Simulation summary

At the B3LYP-D4/C-PCM with no outer waters level, aqueous [TaOF2(OH)2(H2O)]⁻ (distorted octahedral, singlet) shows a d(Ta–F) of 1.996 Å, a Ta–oxo bond length of 1.772 Å, a Ta–OH bond length of 1.990 Å and a Ta–OH2 bond length of 2.440 Å.